Q: What does LAK on r2SCAN geometries give for an In atom (neighbours O at 1.99, 2.03, 2.07 and 2.16 Å; nearest metal Zn at 3.16 Å; 2.38 Å from the defect) at an O vacancy (charge +2; the missing O was bonded to 3 In and 1 Ga; nearest metals In at 2.4 Å, In at 2.5 Å, Ga at 2.6 Å, In at 2.8 Å and Zn at 3.4 Å) in non-crystalline In–Ga–Zn oxide with [In]:[Ga]:[Zn] = 5:1:6 (remark: such values missed their lab check, which had only other elements; a learned potential made the glass)?
A: The quadrupole coupling C_Q of ¹¹⁵In is 283 MHz and the field-gradient asymmetry η is 0.89.

Q: What does LAK on r2SCAN geometries give for an In atom (neighbours O at 2.04, 2.11, 2.23 and 2.25 Å; H at 1.89 Å; nearest metal In at 3.08 Å; 1.89 Å from the defect) at interstitial H (charge -1; as H on metal; nearest metals In at 1.9 Å, In at 2.0 Å, In at 2.9 Å, Zn at 3.1 Å and Zn at 3.4 Å) in amorphous oxide of In and Zn in the atomic ratio 5:1 (remark: such values missed their lab check, which had only other elements; a learned potential made the glass; usually not the lowest form at this charge)?
A: The quadrupole coupling C_Q of ¹¹⁵In is 280 MHz and the field-gradient asymmetry η is 0.55.

Task: estimate the LAK on r2SCAN geometries result for an In atom (bonded to 6 O at 2.03 to 2.54 Å) in amorphous oxide of In and Ga in the atomic ratio 2:1 (quenched structure 7, no defects) (remark: such values missed their lab check, which had only other elements; a learned potential made the glass).
Answer: quadrupole coupling C_Q of ¹¹⁵In -350 MHz

Task: estimate the LAK on r2SCAN geometries result for an In atom (bonded to 5 O; 2.45 Å from the defect) at an O vacancy (charge 0; the missing O was bonded to 3 In and 1 Zn; nearest metals Zn at 1.8 Å, In at 1.8 Å, In at 2.5 Å, In at 2.7 Å and Zn at 3.8 Å) in amorphous oxide of In and Zn in the atomic ratio 2:1 (remark: such values missed their lab check, which had only other elements; a learned potential made the glass; the sign means little, as η is near 1).
Answer: quadrupole coupling C_Q of ¹¹⁵In -277 MHz

Task: estimate the r²SCAN result for an In atom (neighbours O at 2.07, 2.14, 2.14, 2.20, 2.23 and 2.62 Å; nearest metal Zn at 2.86 Å; 2.53 Å from the defect) at interstitial H (charge +1; as a hydroxyl; nearest metals Zn at 2.4 Å, In at 2.5 Å, Zn at 2.7 Å, In at 2.7 Å and Ga at 3.0 Å) in non-crystalline In–Ga–Zn oxide with [In]:[Ga]:[Zn] = 2:1:3 (remark: such values missed their lab check, which had only other elements; a learned potential made the glass; includes a lasting rearrangement of the glass).
Answer: quadrupole coupling C_Q of ¹¹⁵In -193 MHz and field-gradient asymmetry η 0.47

Task: estimate the LAK on r2SCAN geometries result for an In atom (bonded to 5 O; 3.35 Å from the defect) at interstitial H (charge -1; as a hydroxyl; nearest metals Zn at 2.5 Å, In at 2.6 Å, In at 2.8 Å, In at 2.9 Å and In at 3.3 Å) in non-crystalline In–Ga–Zn oxide with [In]:[Ga]:[Zn] = 10:1:1 (remark: such values missed their lab check, which had only other elements; a learned potential made the glass; it may ionize in a larger cell; metals trap two of the electrons, and in HSE06 such forms are almost never as stable as charge +1).
Answer: quadrupole coupling C_Q of ¹¹⁵In 264 MHz

Task: estimate the HSE06 on r2SCAN geometries result for an In atom (with a share of the trapped electrons; neighbours O at 2.17, 2.17, 2.18 and 2.34 Å; nearest metal In at 2.80 Å; 4.26 Å from the defect) at an O vacancy holding one H (charge -1; as H on metal; the missing O was bonded to 3 In and 1 Ga; nearest metals Ga at 2.0 Å, In at 2.3 Å, In at 2.3 Å, In at 2.4 Å and Ga at 2.8 Å) in amorphous In-Ga-Zn oxide (In:Ga:Zn = 2:3:1) (remark: such values missed their lab check, which had only other elements; a learned potential made the glass; it may ionize in a larger cell; metals trap two of the electrons, and in HSE06 such forms are almost never as stable as charge +1; includes a lasting rearrangement of the glass).
Answer: quadrupole coupling C_Q of ¹¹⁵In -227 MHz and field-gradient asymmetry η 0.62

Task: estimate the r²SCAN result for an In atom (bonded to 6 O; 3.95 Å from the defect) at an O vacancy (charge +2; the missing O was bonded to 2 In and 2 Zn; nearest metals In at 2.2 Å, Zn at 2.2 Å, In at 2.3 Å, Zn at 2.8 Å and Zn at 3.4 Å) in amorphous In-Zn oxide (In:Zn = 1:2) (remark: such values missed their lab check, which had only other elements; a learned potential made the glass).
Answer: quadrupole coupling C_Q of ¹¹⁵In 339 MHz and field-gradient asymmetry η 0.22

Task: estimate the r²SCAN result for an In atom (bonded to 6 O; 2.50 Å from the defect) at interstitial H (charge -1; as a hydroxyl; nearest metals In at 2.5 Å, In at 2.5 Å, In at 2.7 Å, Zn at 2.8 Å and In at 2.9 Å) in amorphous oxide of In and Zn in the atomic ratio 1:1 (remark: such values missed their lab check, which had only other elements; a learned potential made the glass; it may ionize in a larger cell; metals trap two of the electrons, and in HSE06 such forms are almost never as stable as charge +1).
Answer: quadrupole coupling C_Q of ¹¹⁵In 135 MHz and field-gradient asymmetry η 0.68

Q: What does r²SCAN give for an In atom (bonded to 5 O; 3.38 Å from the defect) at an O vacancy with one H 2.2 Å away (charge -1; as H on metal; the missing O was bonded to 1 In, 1 Ga and 2 Zn; the metals nearest to the vacant site are Zn at 1.4 Å, Ga at 1.5 Å, Zn at 2.0 Å, In at 2.4 Å and Zn at 3.4 Å) in non-crystalline In–Ga–Zn oxide with [In]:[Ga]:[Zn] = 4:2:3 (remark: such values missed their lab check, which had only other elements; a learned potential made the glass; it may ionize in a larger cell; metals trap two of the electrons, and in HSE06 such forms are almost never as stable as charge +1; the sign means little, as η is near 1)?
A: The quadrupole coupling C_Q of ¹¹⁵In is 155 MHz and the field-gradient asymmetry η is 0.94.

Q: What does LAK on r2SCAN geometries give for an In atom (bonded to 6 O at 2.11 to 2.23 Å) in amorphous In-Ga oxide (In:Ga = 1:5) (defect-free, quenched sample 3) (remark: such values missed their lab check, which had only other elements; a learned potential made the glass)?
A: The quadrupole coupling C_Q of ¹¹⁵In is -70 MHz.

Q: What does HSE06 on r2SCAN geometries give for an In atom (with a share of the trapped electrons; neighbours O at 2.11, 2.14, 2.28, 2.29 and 2.47 Å; nearest metal Ga at 2.69 Å; 2.0 Å from the defect) at an O vacancy holding one H (charge -1; as H on metal; the missing O was bonded to 3 In and 1 Ga; nearest metals Ga at 1.7 Å, In at 2.0 Å, In at 2.4 Å, In at 2.7 Å and In at 2.9 Å) in amorphous In-Ga oxide (In:Ga = 1:1) (remark: such values missed their lab check, which had only other elements; a learned potential made the glass; the structure isn't a minimum in HSE06; it may ionize in a larger cell; metals trap two of the electrons, and in HSE06 such forms are almost never as stable as charge +1)?
A: The quadrupole coupling C_Q of ¹¹⁵In is 321 MHz and the field-gradient asymmetry η is 0.58.